Calculated properties

Task: estimate the r²SCAN+rVV10 result for Cr(CO)6 adsorbed on bare cubic TaN(100), distorted (coverage 0.65 per nm², intact) (remark: the thin slab distorts; the surface is metastable, as it has a lower form; at best metastable, as a reacted form is lower in r2SCAN+rVV10).
Answer: shortest interfacial C-Ta bond, adsorbate C to substrate Ta 2.11 Å, shortest interfacial O-Ta bond, adsorbate O to substrate Ta 2.01 Å, shortest interfacial C-N bond, adsorbate C to substrate N 1.47 Å, largest C-O bond length change, adsorbed minus free molecule 0.198 Å and largest Cr-C bond length change, adsorbed minus free molecule 0.159 Å